Simulation summary

When orthorhombic Cu2ZnGeSTe3 (Amm2) (at 6 GPa) is calculated with WC, the average DOS within approximately ±0.4 eV of the Fermi level is 0.297 states/eV per atom.
We ran SevenNet-l3i5 (machine-learned potential) on ScPt2Co (P4/mmm) and found that its average volume per atom is 15.2 Å3/atom.
When Fe7Pt3PdNi3 (P4mm) is calculated with rev-vdW-DF2, the magnetization M is 1.58 μ_B/atom.
When rhombohedral AgAu3Bi4O8 (R-3m) is calculated with MACE-MPA-0 (machine-learned potential), the average volume per atom is 18.8 Å3/atom.
When rhombohedral Mg2Zn5Se2Te5 (R3m) is calculated with optB88-vdW, the theoretical VBM–CBM gap is 0.64 eV.
In the lab, KNaUCl6 (phase not stated) shows a formation enthalpy of -452 kcal/mol (298 K). We ran PBEsol on KNaUCl6 (Cm) and found that its formation energy is -1.78 eV atom⁻¹.
We ran r²SCAN+D3(BJ) on hexagonal TiS2 (P63/mmc) and found that its average DOS within approximately ±0.2 eV of the Fermi level is 0.227 states/eV per atom, its Voigt–Reuss–Hill shear modulus is 23.28 GPa, its isotropic Young's modulus in the Voigt–Reuss–Hill (VRH) scheme is 59.88 GPa, its total energy relative to the octahedrally coordinated 1T polytype is 171.7 meV atom⁻¹ and its ν_VRH is 0.286.
When MgWN2 (P63/mmc) is calculated with r²SCAN, the average volume per atom is 9.7 Å3/atom.
We ran PBEsol on orthorhombic Pt6Ag2Zn (Fmmm) (+3.6% biaxial strain in the (001) plane) and found that its average volume per atom is 15.4 Å3/atom.
When trigonal BeCd5S2Te4 (P3m1) is calculated with PBEsol, the theoretical VBM–CBM gap is 0.17 eV.
When rhombohedral TlRhSe2 (R-3m) (on the lattice of KRhSe2) is calculated with r²SCAN, the average DOS within approximately ±0.2 eV of the Fermi level is 0.303 states/eV per atom and the average electron speed at the Fermi level is 3.411 10⁵ m/s.
When CdLaPd2 (R-3m) is calculated with PBEsol, the formation energy is -0.64 eV atom⁻¹.